First-principles data

* Fe$_7$Ni$_3$ (C2/m): r2SCAN net moment 2.10 μB/atom; vs expt.: Fe0.7Ni0.3 (alloy): saturation moment per atom 2.272 μB (2 K, mean moment, mainly bcc with minor fcc before annealing)
* Mn$_4$Co$_2$GaSi (P$\bar{4}$m2), -1.2% equibiaxial strain in (001): PET-OMat-S (machine-learned potential) volume 11.4 Å³/atom
* Ta$_3$Mn$_8$Mg (P3m1), fixed Ta$_3$Mn$_8$Zn cell: HSE06 calculated band gap 0.00 eV
* Fe$_3$Ni$_5$ (P4/mmm): r2SCAN lattice constant a 2.500 Å, lattice constant c 14.05 Å, density 8.716 g/cm³, mean distance to the nearest neighbour 2.483 Å, shortest distance from Fe to its first shell of neighbours 2.497 Å, longest distance from Fe to its first shell of neighbours 2.503 Å
* Ti$_8$Fe$_2$InGa$_5$ (I4/mmm): r2SCAN energy of formation -0.36 eV/atom
* Zn$_3$CdIr$_4$Rh$_4$Al$_4$ (P$\bar{4}$3m): SevenNet-0 (machine-learned potential) (remark: without LO-TO splitting) top optical phonon 317 cm-1
* CuZnGaSe$_3$ (Cc): r2SCAN mean electron mass 0.09 m_e
* UGeSe (I4/mmm): LDA+SOC net moment 0.38 μB/atom